SiGe [P3m1], (11-20) facet, 8.0 Å thick hydrogen-passivated film; GGA-PBE; centre-to-centre vertical distance between the film's highest and lowest atoms other than hydrogen 6.028 angstrom; minimum interatomic distance excluding H atoms 2.356 angstrom
Si [C2/m], (001) surface, 14.1 Å film, hydrogen-capped; GGA-PBEsol; centre-to-centre vertical distance between the film's highest and lowest atoms other than hydrogen 14.13 angstrom; minimum interatomic distance excluding H atoms 2.315 angstrom
SnGeSi<sub>4</sub> [Imm2], (010) facet, 4.0 Å thick hydrogen-passivated film; GGA-PBEsol; centre-to-centre vertical distance between the film's highest and lowest atoms other than hydrogen 2.101 angstrom; minimum interatomic distance excluding H atoms 2.336 angstrom
SnGe3 [R3m], (11-20) surface, 12.7 Å film, hydrogen-capped; GGA-PBE; centre-to-centre vertical distance between the film's highest and lowest atoms other than hydrogen 10.79 angstrom; minimum interatomic distance excluding H atoms 2.478 angstrom
4H-carborundum [P6<sub>3</sub>mc], (10-10) facet, 8.0 Å thick hydrogen-passivated film; GGA-PBE; centre-to-centre vertical distance between the film's highest and lowest atoms other than hydrogen 7.133 angstrom; minimum interatomic distance excluding H atoms 1.887 angstrom
hexagonal-diamond Ge [P63/mmc], (10-10) surface, 6.9 Å film, hydrogen-capped; GGA-PBEsol; centre-to-centre vertical distance between the film's highest and lowest atoms other than hydrogen 4.525 angstrom; minimum interatomic distance excluding H atoms 2.443 angstrom
SnGe [Pmma], (100) surface, 6.5 Å film, hydrogen-capped; GGA-PBEsol; centre-to-centre vertical distance between the film's highest and lowest atoms other than hydrogen 4.333 angstrom; minimum interatomic distance excluding H atoms 2.443 angstrom
GeSi<sub>3</sub> [Cmcm], (110) facet, 12.7 Å thick hydrogen-passivated film; r²SCAN; centre-to-centre vertical distance between the film's highest and lowest atoms other than hydrogen 10.22 angstrom; minimum interatomic distance excluding H atoms 2.344 angstrom
α-elemental tin [Fd-3m], (110) facet, 18.8 Å thick hydrogen-passivated film; GGA-PBE; centre-to-centre vertical distance between the film's highest and lowest atoms other than hydrogen 16.34 angstrom; minimum interatomic distance excluding H atoms 2.852 angstrom
diamond (carbon), (111) facet, 4.1 Å thick hydrogen-passivated film; GGA-PBEsol; centre-to-centre vertical distance between the film's highest and lowest atoms other than hydrogen 2.522 angstrom; minimum interatomic distance excluding H atoms 1.529 angstrom
GeSi<sub>5</sub> [Imm2], (010) facet, 5.8 Å thick hydrogen-passivated film; GGA-PBEsol; centre-to-centre vertical distance between the film's highest and lowest atoms other than hydrogen 3.876 angstrom; minimum interatomic distance excluding H atoms 2.344 angstrom
SnSiGe2 [I-42d], (110) surface, 4.2 Å film, hydrogen-capped; GGA-PBE; centre-to-centre vertical distance between the film's highest and lowest atoms other than hydrogen 2.183 angstrom; minimum interatomic distance excluding H atoms 2.407 angstrom
SiSn [F-43m], (110) facet, 10.6 Å thick hydrogen-passivated film; GGA-PBEsol; centre-to-centre vertical distance between the film's highest and lowest atoms other than hydrogen 8.422 angstrom; minimum interatomic distance excluding H atoms 2.577 angstrom
tin silicide SnSi<sub>5</sub> [P3m1], (11-20) facet, 4.0 Å thick hydrogen-passivated film; GGA-PBE; centre-to-centre vertical distance between the film's highest and lowest atoms other than hydrogen 2.191 angstrom; minimum interatomic distance excluding H atoms 2.350 angstrom
tin silicide SnSi<sub>3</sub> [R3m], (11-20) facet, 10.2 Å thick hydrogen-passivated film; GGA-PBE; centre-to-centre vertical distance between the film's highest and lowest atoms other than hydrogen 8.456 angstrom; minimum interatomic distance excluding H atoms 2.363 angstrom
Ge<sub>3</sub>Si [C2/m], (100) facet, 6.5 Å thick hydrogen-passivated film; r²SCAN; centre-to-centre vertical distance between the film's highest and lowest atoms other than hydrogen 3.962 angstrom; minimum interatomic distance excluding H atoms 2.344 angstrom